Calculated properties

Q: What does rMS-RPBEl give for Y3Au2Ga (P4/mmm) (-0.75% uniaxial strain along [100])?
A: The volume is 23.1 Å³/atom.

Q: What does WC give for orthorhombic Mg1 Sb2 (No. 33)?
A: The volume is 36.0 Å³/atom.